First-principles data

Formula; Case; Method; Remark; Result
OH-terminated m-HfO₂(1̄11) (terminal OH: 2.3 nm⁻², bridging OH: 2.3 nm⁻²); "surface O atom (bonded to 3 Hf, and to Si of the adsorbate; 1.0 Å below the adsorbate-free surface's top heavy atom) beside reacted SiBr4 (split into Br3Si (on Hf and O) and Br (on Hf)), coverage = 0.76/nm2"; HSE06 ΔSCF on r²SCAN+rVV10 geometries; "its lab check passed, but had no case like this; other products may be lower"; "O 1s binding energy (referenced to the vacuum level of the adsorbate-free surface, calibrated to one measured line) 536.14 eV; ΔEB(O 1s) relative to the substrate line 0.94 eV"
α-cristobalite SiO₂(101) slab bearing 4.9 single silanols (≡Si-OH) per square nanometer of surface; "band of the O-H stretch of weakly hydrogen-bonded OH bonded to Hf and Si (mixed with the O-H stretch of hydrogen-bonded OH bonded to Si; one mode per cell) at the reacting site after the step O-HfCl3* + Me2NNH2 → O-HfCl2(NHNMe2)* + HCl (earlier: HfCl4 binds at O-H and loses Cl as HCl), lateral cell size 1.6 nm²"; rev-vdW-DF2; the product may have lower forms; mean internuclear distance r of the bonds taking part in the stretch 0.981 Å